{"compound": "HgZn5S5Se", "space_group": "P3m1", "method": "PBEsol", "c13 [GPa]": 45.67, "c33 [GPa]": 136.6, "c44 [GPa]": 24.73, "Voigt-Reuss-Hill Poisson ratio ν_VRH": 0.322, "aggregate compressional wave velocity VP [km s⁻¹]": 4.636, "S-wave velocity of the polycrystalline material [km s⁻¹]": 2.374}
{"compound": "Cs2GaF5", "space_group": "P4/mmm", "method": "HISS", "c13 [GPa]": 16.13, "c33 [GPa]": 79.72, "c44 [GPa]": 13.59, "Voigt-Reuss-Hill Poisson ratio ν_VRH": 0.265, "aggregate compressional wave velocity VP [km s⁻¹]": 3.238, "S-wave velocity of the polycrystalline material [km s⁻¹]": 1.830}
{"compound": "tetragonal cobalt iron antimonide CoFeSb", "space_group": "P4/nmm", "method": "PBEsol", "c13 [GPa]": 93.44, "c33 [GPa]": 238.2, "c44 [GPa]": 61.93, "Voigt-Reuss-Hill Poisson ratio ν_VRH": 0.296, "aggregate compressional wave velocity VP [km s⁻¹]": 4.426, "S-wave velocity of the polycrystalline material [km s⁻¹]": 2.384}
{"compound": "D022 WNi₃", "method": "HSE06", "c13 [GPa]": 210.7, "c33 [GPa]": 387.6, "c44 [GPa]": 153.8, "Voigt-Reuss-Hill Poisson ratio ν_VRH": 0.330, "aggregate compressional wave velocity VP [km s⁻¹]": 5.654, "S-wave velocity of the polycrystalline material [km s⁻¹]": 2.846}
{"compound": "tetragonal intermetallic ScIrPtSn", "space_group": "I4̄m2", "method": "PBEsol", "c13 [GPa]": 147.1, "c33 [GPa]": 297.6, "c44 [GPa]": 73.59, "directionally averaged bare plasma frequency [eV]": 2.193, "Drude plasma frequency for light polarized in the basal plane [eV]": 1.663, "intraband plasma energy for polarisation parallel to the c axis [eV]": 2.983}
{"compound": "tetragonal lanthanum zinc oxide La₂ZnO₄", "space_group": "I4/mmm", "method": "HSE06", "c13 [GPa]": 58.26, "c33 [GPa]": 215.9, "c44 [GPa]": 38.56, "Voigt-Reuss-Hill Poisson ratio ν_VRH": 0.310, "aggregate compressional wave velocity VP [km s⁻¹]": 5.659, "S-wave velocity of the polycrystalline material [km s⁻¹]": 2.970}
{"compound": "tetragonal sodium thallium tantalum selenide Na₂TlTaSe₄", "space_group": "I4̄2m", "method": "PBEsol", "c13 [GPa]": 13.58, "c33 [GPa]": 50.60, "c44 [GPa]": 4.34, "Voigt-Reuss-Hill Poisson ratio ν_VRH": 0.390, "aggregate compressional wave velocity VP [km s⁻¹]": 2.318, "S-wave velocity of the polycrystalline material [km s⁻¹]": 0.986}
{"compound": "tetragonal intermetallic FeRu₃Al₄", "space_group": "P4/mmm", "method": "HSE06", "c13 [GPa]": 77.31, "c33 [GPa]": 356.5, "c44 [GPa]": 67.13, "largest local magnetic moment (spin contribution) [μ_B]": 2.722, "Voigt-Reuss-Hill Poisson ratio ν_VRH": 0.179, "aggregate compressional wave velocity VP [km s⁻¹]": 5.658}
{"compound": "rhombohedral ordered ScSe₀.₅Te₀.₅", "space_group": "R3̄m", "method": "HSE06", "c13 [GPa]": 54.37, "c33 [GPa]": 131.6, "c44 [GPa]": 56.23, "Voigt-Reuss-Hill Poisson ratio ν_VRH": 0.317, "aggregate compressional wave velocity VP [km s⁻¹]": 4.726, "S-wave velocity of the polycrystalline material [km s⁻¹]": 2.446}
{"compound": "PtPd2Cd", "space_group": "P4/mmm", "method": "LDA", "c13 [GPa]": 193.7, "c33 [GPa]": 240.2, "c44 [GPa]": 87.32, "Voigt-Reuss-Hill Poisson ratio ν_VRH": 0.385, "aggregate compressional wave velocity VP [km s⁻¹]": 4.383, "S-wave velocity of the polycrystalline material [km s⁻¹]": 1.893}
{"compound": "rhombohedral CdB₂PbO₆", "space_group": "R3̄", "method": "PBEsol", "c13 [GPa]": 90.90, "c33 [GPa]": 134.8, "c44 [GPa]": 44.34, "Voigt-Reuss-Hill Poisson ratio ν_VRH": 0.328, "aggregate compressional wave velocity VP [km s⁻¹]": 5.492, "S-wave velocity of the polycrystalline material [km s⁻¹]": 2.778}
{"compound": "tetragonal calcium aluminum telluride CaAl₂Te₄", "space_group": "P4/nbm", "method": "PBEsol", "c13 [GPa]": 16.26, "c33 [GPa]": 83.96, "c44 [GPa]": 19.08, "Voigt-Reuss-Hill Poisson ratio ν_VRH": 0.264, "aggregate compressional wave velocity VP [km s⁻¹]": 3.358, "S-wave velocity of the polycrystalline material [km s⁻¹]": 1.902}
{"compound": "rhombohedral Cs₃SbS₃", "space_group": "R3m", "method": "PBEsol", "c13 [GPa]": 13.11, "c33 [GPa]": 36.60, "c44 [GPa]": 7.80, "Voigt-Reuss-Hill Poisson ratio ν_VRH": 0.338, "aggregate compressional wave velocity VP [km s⁻¹]": 2.125, "S-wave velocity of the polycrystalline material [km s⁻¹]": 1.051}
{"compound": "Al3PBiSb", "space_group": "P3m1", "method": "HSE06", "c13 [GPa]": 30.83, "c33 [GPa]": 123.8, "c44 [GPa]": 29.33, "Voigt-Reuss-Hill Poisson ratio ν_VRH": 0.261, "aggregate compressional wave velocity VP [km s⁻¹]": 4.810, "S-wave velocity of the polycrystalline material [km s⁻¹]": 2.736}
{"compound": "rhombohedral potassium rhodium sulfide KRhS₂", "space_group": "R3̄m", "method": "PBEsol", "c13 [GPa]": 43.58, "c33 [GPa]": 87.28, "c44 [GPa]": 36.35, "Voigt-Reuss-Hill Poisson ratio ν_VRH": 0.272, "aggregate compressional wave velocity VP [km s⁻¹]": 5.305, "S-wave velocity of the polycrystalline material [km s⁻¹]": 2.971}
{"compound": "tetragonal rubidium potassium oxide RbKO", "space_group": "P4₂/mmc", "method": "PBEsol", "c13 [GPa]": 10.83, "c33 [GPa]": 66.35, "c44 [GPa]": 3.80, "Voigt-Reuss-Hill Poisson ratio ν_VRH": 0.344}
{"compound": "Li4BaAs2", "space_group": "R-3m", "method": "PBEsol", "c13 [GPa]": 12.06, "c33 [GPa]": 85.97, "c44 [GPa]": 23.61, "Voigt-Reuss-Hill Poisson ratio ν_VRH": 0.186, "aggregate compressional wave velocity VP [km s⁻¹]": 4.568, "S-wave velocity of the polycrystalline material [km s⁻¹]": 2.837}
{"compound": "tetragonal rubidium magnesium arsenide RbMg₄As₃", "space_group": "P4/mmm", "method": "PBEsol", "c13 [GPa]": 9.22, "c33 [GPa]": 39.74, "c44 [GPa]": 5.76, "Voigt-Reuss-Hill Poisson ratio ν_VRH": 0.269}
{"compound": "MgZn4Se5", "space_group": "I-4m2", "method": "PBEsol", "c13 [GPa]": 50.39, "c33 [GPa]": 83.24, "c44 [GPa]": 32.16, "Voigt-Reuss-Hill Poisson ratio ν_VRH": 0.322, "aggregate compressional wave velocity VP [km s⁻¹]": 4.378, "S-wave velocity of the polycrystalline material [km s⁻¹]": 2.244}
{"compound": "Zn4S2SeTe", "space_group": "I-4", "method": "PBEsol", "c13 [GPa]": 54.41, "c33 [GPa]": 91.01, "c44 [GPa]": 41.65, "Voigt-Reuss-Hill Poisson ratio ν_VRH": 0.304, "aggregate compressional wave velocity VP [km s⁻¹]": 4.602, "S-wave velocity of the polycrystalline material [km s⁻¹]": 2.442}
{"compound": "tetragonal intermetallic AlHfPd₂", "space_group": "P4/mmm", "method": "PBEsol", "c13 [GPa]": 148.5, "c33 [GPa]": 253.9, "c44 [GPa]": 88.77, "directionally averaged bare plasma frequency [eV]": 6.087, "Drude plasma frequency for light polarized in the basal plane [eV]": 6.593, "intraband plasma energy for polarisation parallel to the c axis [eV]": 4.922}
{"compound": "rhombohedral strontium lanthanum titanium oxide SrLa₂TiO₆", "space_group": "R3̄", "method": "PBEsol", "c13 [GPa]": 41.16, "c33 [GPa]": 169.5, "c44 [GPa]": 35.24, "Voigt-Reuss-Hill Poisson ratio ν_VRH": 0.301, "aggregate compressional wave velocity VP [km s⁻¹]": 5.358, "S-wave velocity of the polycrystalline material [km s⁻¹]": 2.858}
{"compound": "Mg3CdZn4Se8", "space_group": "P3m1", "method": "PBEsol", "c13 [GPa]": 36.46, "c33 [GPa]": 97.94, "c44 [GPa]": 16.06, "Voigt-Reuss-Hill Poisson ratio ν_VRH": 0.340, "aggregate compressional wave velocity VP [km s⁻¹]": 4.223, "S-wave velocity of the polycrystalline material [km s⁻¹]": 2.080}
{"compound": "trigonal potassium sodium zinc phosphide KNaZn₂P₂", "space_group": "P3̄m1", "method": "PBEsol", "c13 [GPa]": 13.49, "c33 [GPa]": 44.62, "c44 [GPa]": 18.63, "Voigt-Reuss-Hill Poisson ratio ν_VRH": 0.218, "aggregate compressional wave velocity VP [km s⁻¹]": 5.058, "S-wave velocity of the polycrystalline material [km s⁻¹]": 3.038}